Computed values

1. ZrI2, neutral Zr monovacancy in a sheet, 36-atom cell: HSE06 (remark: doubtful: the run may have ended in a false, metastable or unconverged electronic or spin state) electron affinity 3.71 eV
2. Co5CuGa4(101) surface [P4/mmm], 11.1 Å film: r2SCAN (remark: doubtful) surface energy 2.06 J/m²
3. SbSeI [Pnma], Te substituting for I, 8.33% Te: rev-vdW-DF2 (remark: doubtful) net spin moment of the cell 0.460 μB, largest spin moment on one atom 0.142 μB
4. Nb2W2Mo [Fmm2]: r2SCAN density of states within about 0.2 eV of the Fermi level 0.528 states/eV per atom